First-principles data

We ran optB88-vdW//r2SCAN+rVV10 on MoCl5 adsorbed on a full inhibitor layer of 1,3-diisopropylimidazol-2-ylidene (bound by IiPr + H* → C9H17N2*; 0.7 per nm²) on amorphous SiO2 with 4.1 OH/nm² (A = 1.45 nm² per cell) (remark: not checked against measurements; includes a rearrangement of the surface; one patch of a glass that a learned potential made; the slab has a lower form) and found that its molecular adsorption energy, E(surface + molecule) − E(surface) − E(molecule) is -2.21 eV.